Zr5Te4 [I4/m], tantalum substituting for zirconium (12-fold site), dopant: Ta, 4% by PBEsol -> D(E) averaged from about 0.4 eV below to about 0.4 eV above EF 0.609 states/eV per atom
Mg4Ag3Ge [R-3m] by PBEsol -> atomic volume 18 Å³ per atom
hexagonal lanthana, (10-11)-oriented surface, thickness t = 8.9 Å by PBEsol -> surface energy per unit area 1.1 J m⁻²
NiAs-type titanium(II) sulfide, scandium substituting for titanium, sublattice concentration 1/18 by HSE06 -> D(E) averaged from about 0.4 eV below to about 0.4 eV above EF 0.364 states/eV per atom
FePd8 [I4/mmm], neutral oxygen at an interstitial site, cell size N_atoms = 27 by HSEsol (remark: doubtful) -> total magnetization of the cell 20.54 μ_B
Sc5HfZn6 [Cmmm] by PBEsol -> elastic Debye temperature θD 357.8 K
TaNbO5 [P2/m], neutral native niobium interstitial, cell size N_atoms = 28 by HSE06 (remark: doubtful) -> total magnetization of the cell 0.500 μ_B, largest atomic spin magnetic moment 0.500 μ_B
HgBiAs, (11-20) thin film, ~8 Å thick, outermost Hg replaced by Zn by r2SCAN -> ionisation energy 4.2 eV
Nb5Se4 [I4/m], (101)-oriented surface, thickness t = 9.7 Å by PBEsol -> D(E) averaged from about 0.2 eV below to about 0.2 eV above EF 0.711 states/eV per atom
LiPb5Cd2Te8 [P1], short dopant–dopant distance by PBEsol -> closest separation of the Li atom pair 3.869 Å
manganese aluminum [Pm-3m], tin substituting for manganese, sublattice concentration 1/16 by PBEsol -> energy of substitution 2.3 eV
ScMo2AlIn3 [Fmm2] by MACE-MPA-0 (machine-learned potential) -> formation energy per atom 0.0 eV per atom
SrNiSnGe2 [I4mm] by HSE06 -> D(E) averaged from about 0.4 eV below to about 0.4 eV above EF 0.303 states/eV per atom
MnFe3Co4Ni8 [Pmm2] by MACE-MPA-0 (machine-learned potential) -> formation energy per atom -0.1 eV per atom
Ba6Pt2PdAu [R3], neutral barium vacancy (site 2 of 2), 30-atom supercell, referenced to the pure elements by HSE06 (remark: doubtful: it includes the strain energy of another functional's geometry) -> E_form 2.3 eV
monoclinic aluminium niobate [C2/m], (110)-oriented surface, thickness t = 10.7 Å by HSE06 -> ionisation energy 8.1 eV
Cr2ZrS4 [C2/m], (001)-oriented surface, thickness t = 5.4 Å by HSE06 -> calculated VBM–CBM gap 0.0 eV
Co3Si [I4/mcm], (101)-oriented surface, thickness t = 6.0 Å by HSEsol -> magnetization M 1.3 μB per atom
MoMnAs [F-43m], (110) surface, 7.9 Å film by PBEsol -> surface energy per unit area 2.4 J m⁻²
V2FePt3 [Cmmm], (010)-oriented surface, thickness t = 5.7 Å by r2SCAN (remark: not the ground state) -> work function Φ 4.9 eV
NaCrSe2 [R3m], (11-20) surface, 3.7 Å film by r2SCAN -> mean NN distance 2.530 Å, geometric slab thickness excluding atomic radii 2.067 Å, shortest interatomic contact 2.408 Å
Mg9Si5 [P63/m], Bi substituting for Si (site 3 of 3), 1 in 10 by r2SCAN -> lattice parameter a 7.208 Å, lattice constant c 12.45 Å, average distance from the impurity site to the 9 nearest atoms 3.033 Å, atomic volume change ΔΩ/Ω0 3.209 %
Sc3Mo4 [I4/mmm], (100) surface, 4.8 Å film by BEEF-vdW (remark: doubtful: it includes the strain energy of another functional's geometry) -> surface energy per unit area 2.1 J m⁻²
SrAuZnSi2 [I-4m2], (100) surface, 8.5 Å film by r2SCAN+SOC -> work function Φ 3.6 eV